Simulation summary

At the r²SCAN level, Os on C's site in Ta2AlC (P63/mmc) shows an atomic magnetic moment of osmium of 0 μB, a V<sub>rel</sub> of 8.6 Å^3, a nearest Os–C separation of 2.12 Å and a nearest Os–Ta separation of 2.58 Å.